DFT results

r²SCAN+rVV10 predicts that Ag30Cu4Te3I32 (P2) has an atomic volume of 34.2 Å³/atom.
r²SCAN+rVV10 predicts that the In2WO4(20-1) surface (C2) (remark: perhaps lowered by a distortion) has a surface energy σ of 0.28 J/m^2.